The band of the wag of NH2 bonded to Hf (mixed with the torsion of NH2 bonded to Hf; one mode per cell) at the reacting site after the step N-HfCl2(NH2)* + NH3 → N-HfCl(NH2)2* + HCl (earlier: HfCl4 binds at N-H and loses Cl as HCl, then NH3 replaces the grafted group's Cl with NH2, releasing HCl) on (0001) surface of β-Si3N4 bearing 6.0 NH2 and 6.0 NH per square nanometer (cell covering 1.5 square nanometres) was studied in rev-vdW-DF2 (remark: such values missed their lab check in r2SCAN+rVV10; the product may have lower forms; less sure, as it couples to atoms that were held), where its band position (harmonic approximation) equals 471 1/cm.
Within binary-encounter-Bethe (BEB) theory on Hartree-Fock orbitals with an ωB97M-V threshold, gaseous ZnEtF (name: ethylfluorozinc) (remark: this method missed its lab check) is found to have a maximum total electron-impact ionization cross section of 8.86 Å².
Within PBEsol on HSE06 geometries, P on Si's site next to a vacancy of Hf in HfSiO4 in I41/amd (charge 0, spin 1/2, about C1 symmetry, nucleus: Si with 4 O at 1.61 to 1.70 Å, 1.7 Å from the atom with the most spin) (remark: this charge is never the stable one; the isotropic part lacks core polarization) is found to have an A_iso(²⁹Si) of 28.3 MHz and a ²⁹Si anisotropic hyperfine parameter b (with A∥ = a + 2b) of -0.66 MHz.
Within PBEsol ΔSCF on r2SCAN geometries, a pair made of a Ga-on-As antisite defect and Zn at the Ga position in GaAs (charge -1, atom: As with 1 Zn at 2.39 Å and 3 Ga at 2.44 to 2.46 Å, 2.4 Å from the defect) (remark: such values missed their lab check; one k-point can split like atoms by about 0.3 eV) is found to have an As 3d core-level shift relative to the perfect crystal of -0.33 eV.
Within r2SCAN meta-GGA, an O atom (bonded to 1 In and 3 Zn; 3.51 Å from the defect) at an O vacancy holding one H (charge +1; as H on metal; the missing O was bonded to 2 In and 1 Zn; nearest metals Zn at 2.0 Å, In at 2.1 Å, In at 2.5 Å, Zn at 2.8 Å and Zn at 3.2 Å) in indium zinc oxide (amorphous, 1 In per 5 Zn) (remark: not checked against measurements; a learned potential made the glass; without the cell's charged background, about 0.2 eV higher per unit of positive charge; with the core hole its sign may differ) is found to have an initial-state oxygen 1s core-electron binding energy minus its mean value in the film without defects of 0.10 eV and an O 1s BE shift (initial state only, same atom, defective minus pristine) of 0.03 eV.
The band of the O-H stretch of weakly hydrogen-bonded OH bonded to two Al (the higher in wavenumber of 2 such; one mode per cell) at the reacting site before the step O-H* + O-SiMe2(NMe2)* → (O)2SiMe2* + HNMe2 (earlier: SiMe2(NMe2)2 binds at O-H and loses NMe2 as HNMe2) on hydroxylated α-Al2O3(0001), with 15.3 bridging OH per nm² (1.4 nm² cell) was studied in rev-vdW-DF2 (remark: not checked against measurements), where its IR band intensity per simulation cell (electric field along the surface normal) equals 34 km/mol.
Random substitution of molybdenum by titanium in Mo in Im-3m, no. 229 (12.0 defects per 100 lattice sites) was studied in DFT (PBEsol), where its typical Ti–Ti NN distance equals 2.91 angstrom, its typical distance d(Ti–Mo) to the closest Mo atom equals 2.69 angstrom and its typical Mo–Mo NN distance equals 2.68 angstrom.
Within PBE0-D3(BJ)/SMD//B3LYP-D4, the splitting of the silicon model compound SiF3-Si(OH)3 at the Si-Si bond by the F⁻ anion in water (3 extra explicit H2O, [etchant] = 1 M, associative alternative to the lowest pathway found) (remark: this method missed its lab check; rough, as a constrained structure stands in for a saddle) is found to have an overall free-energy barrier ΔG‡ (25 °C, largest climb from the reactants or any earlier minimum) of 106.6 kJ mol⁻¹.